First-principles data

Formula & Space group & Case & lab value & Functional & Remark & Result \\
\hline
C$_{3}$H$_{6}$N$_{8}$ & P$\bar{1}$, #2 & +2% biaxial strain in the (001) plane, other dimensions held & - & HSE06+D3(BJ) & - & computed E$_{g}$ (direct) 5.382 eV \\
InGaCdO$_{4}$ & R3m, #160 & - & - & HSE03 & - & computed E$_{g}$ (direct) 1.988 eV \\
K3Ag3SbAs & R3m & at 6 GPa & - & HISS & - & computed E$_{g}$ (direct) 1.550 eV; median energy of optical transitions 3.636 eV \\
C8H4As2 & P21/c & at 2 GPa & - & DSH & - & computed E$_{g}$ (direct) 2.253 eV \\
CdBe4S3Te2 & Imm2 & - & - & TPSSh & - & computed E$_{g}$ (direct) 2.022 eV \\
tripotassium hexafluoroaluminate (K$_{3}$AlF$_{6}$) & R$\bar{3}$, #148 & - & - & HSE06 & - & computed E$_{g}$ (direct) 8.801 eV; relative total energy (Fm$\bar{3}$m phase taken as zero) -13.53 meV/atom \\
RbLiPbF$_{6}$ & P312, #149 & on the lattice of RbLiGeF6 & - & evGW@r2SCAN & - & computed E$_{g}$ (direct) 8.772 eV \\
orthorhombic ZnSnN2 & Pna21 & - & - & r2SCAN & - & computed E$_{g}$ (direct) 0.546 eV \\
Cs$_{3}$K$_{2}$AgSb$_{2}$ & R$\bar{3}$m, #166 & -3.6% biaxial strain in the (10-10) plane, other dimensions held & - & sX-LDA & - & computed E$_{g}$ (direct) 1.650 eV \\
CaSO & Imm2, #44 & - & - & DSH & - & computed E$_{g}$ (direct) 4.344 eV \\
hexagonal tungstic oxide & P6/mmm, #191 & - & WO3 (P21/c): smallest direct gap 3.5 eV (direct optical gap, photoelectrochemical) & HSE06 & - & computed E$_{g}$ (direct) 2.505 eV \\
Ga$_{4}$Al$_{3}$As$_{7}$ & R3, #146 & - & - & HSE06 & - & computed E$_{g}$ (direct) 1.980 eV; hole conductivity effective mass (directional harmonic mean) 0.190 mₑ \\
SbAsTe$_{3}$ & C2/m, #12 & - & - & HSE06+D3(BJ) & - & computed E$_{g}$ (direct) 0.629 eV \\
TlLiHgTe2 & I-4m2 & - & - & r2SCAN & - & computed E$_{g}$ (direct) 1.309 eV \\
Hf$_{3}$TiSe$_{8}$ & R$\bar{3}$m, #166 & at 4.5 GPa & - & HSE06+D3(BJ) & doubtful & computed E$_{g}$ (direct) 0.277 eV \\
AgBr3 & R-3m & - & - & HSE06 & - & computed E$_{g}$ (direct) 1.253 eV \\
C$_{18}$H$_{16}$S$_{2}$ & P2$_{1}$/c, #14 & - & - & vdW-DF3-opt1 & - & computed E$_{g}$ (direct) 2.679 eV \\
carbon dioxide-III & - & at 0.5 GPa & - & HISS & - & computed E$_{g}$ (direct) 9.898 eV; hole conductivity effective mass (directional harmonic mean) 2.659 mₑ \\
RbKH$_{2}$I$_{4}$ & I422, #97 & +1.5% uniaxial strain along [100] & - & HSE06 & - & computed E$_{g}$ (direct) 4.672 eV; energy relative to the unstrained structure 0.256 meV/atom; axial stress under uniaxial loading (tensile positive) 0.156 GPa \\
N2O & Pnma & at 8 GPa & - & DD-RSH-CAM & - & computed E$_{g}$ (direct) 9.992 eV \\
Ac$_{2}$HfN$_{2}$S$_{2}$ & I4/mmm, #139 & - & - & r2SCAN & - & computed E$_{g}$ (direct) 1.440 eV \\
zirconium orthogermanate (ZrGeO$_{4}$) & R$\bar{3}$m, #166 & on the lattice of ZrHfO4 & - & PBE0@PBE & - & computed E$_{g}$ (direct) 3.840 eV \\
PdSnTeSe$_{3}$ & P2$_{1}$, #4 & -2% uniaxial strain along [010] & - & r2SCAN & - & computed E$_{g}$ (direct) 0.571 eV \\
SiF4 & C2/c & on the lattice of GeF4 & - & r2SCANh & - & computed E$_{g}$ (direct) 10.04 eV \\
Mo$_{3}$Se$_{3}$S$_{2}$Te & Cm, #8 & - & - & TASK & - & computed E$_{g}$ (direct) 1.065 eV \\
Ca$_{2}$TiSnO$_{6}$ & Fm$\bar{3}$m, #225 & - & - & HSEsol & - & computed E$_{g}$ (direct) 4.839 eV \\
Sc$_{3}$Ga$_{2}$Al$_{3}$N$_{8}$ & Cmm2, #35 & - & - & PBEsol0 & - & computed E$_{g}$ (direct) 4.515 eV \\
Pb$_{2}$CaB$_{6}$O$_{12}$ & R$\bar{3}$, #148 & -2.25% biaxial strain in the (0001) plane & - & GLLB-SC & - & computed E$_{g}$ (direct) 6.949 eV \\
Pb$_{4}$SrTe$_{5}$ & R$\bar{3}$m, #166 & +0.8% biaxial strain in the (0001) plane & - & HSE06 & - & computed E$_{g}$ (direct) 1.467 eV \\
Ba$_{2}$Bi$_{2}$O$_{5}$ & P2$_{1}$/c, #14 & +1.5% uniaxial strain along [010] & - & HSE06 & - & computed E$_{g}$ (direct) 3.018 eV \\
C$_{10}$H$_{10}$O$_{4}$Se$_{2}$ & P$\bar{1}$, #2 & - & - & HSE06+D3 & - & computed E$_{g}$ (direct) 4.000 eV; hole conductivity effective mass (directional harmonic mean) 1.471 mₑ \\
C$_{4}$O$_{2}$Se$_{4}$ & P2$_{1}$/c, #14 & at 1.5 GPa & - & r2SCAN+D3(BJ)-ATM & - & computed E$_{g}$ (direct) 2.610 eV \\